At the DFT-PBEsol level, the (110) surface of cubic intermetallic LaYAg2 (space group No. 225) (10.4 Å thin film) shows a calculated energy band gap of 0.0 eV.
At the DFT-r2SCAN level, the (11-20) surface of hexagonal AlHf4C2Se (space group No. 187) (5.0 Å thin film) shows a specific surface energy of 2.3 J/m^2.
At the MACE-MPA-0 (machine-learned potential) level, a neutral Al vacancy (4-fold site) in CaCu2Al2 (space group I4/mmm) (30-atom cell, from the pure elements) shows a formation energy E_f of 1.5 eV.
At the DFT-PBEsol level, Bi3AsSe2 (space group C2/c) shows an atomic volume of 27 Å^3/atom.